Calculated properties

Task: estimate the r2SCAN result for ScCaB4 (11-20) (P6/mmm) (6.3 Å thick film).
Answer: electron work function 2.92 eV

Task: estimate the PBEsol result for the (001) surface of Zr3Zn2O (P4132) (7.2 Å film).
Answer: electron work function 3.51 eV